scandium vanadate (space group Cmcm, no. 63), (010) slab, terminated by a half-occupied layer of Sc over 2 O
functional: DFT (r2SCAN)
occupied surface-state energy relative to the VBM: 0.32 eV
mean of the two principal surface stresses (tension positive): -1.2 N/m